Simulation summary

Compound	Symmetry	Case	Method	Remark	Result
ordered In₀.₂₅Al₀.₇₅As	P4̄3m	Fe-on-Al substitution, an ordered alloy	HSE06	less sure for a partly filled d or f shell; this method missed its lab check	E(-/0) - E_VBM 0.66 eV; E_CBM - E(-/0) 1.50 eV
additional tin atom in an amorphous SiOCN matrix containing 11% hydrogen	-	mean over cells' lowest sites	r2SCAN	not checked against measurements; the glass is a bond-switching model	E(0/2+) - E_VBM 1.32 eV
monoclinic hafnia	P2₁/c	Ca-on-Hf substitution next to an O vacancy, on the O site with 3 Hf neighbours at a mean 2.08 Å, net spin 0 μB at charge 0 and 1 μB at charge -1, in a metastable form at charge -1	DD-r2SCAN	-	E(-/0) - E_VBM 4.78 eV; E_CBM - E(-/0) 1.80 eV
α-aluminum oxide	R3̄c	C-on-O substitution, net spin 0 μB at charge +6 and 1 μB at charge +5, in a metastable form at charge +6	HISS	it has rearranged away from the named sites; one charge is never the lowest (negative U); the same atoms are lower as another defect; an unsure charge correction; this method missed its lab check	E(5+/6+) - E_VBM 1.64 eV; E_CBM - E(5+/6+) 7.80 eV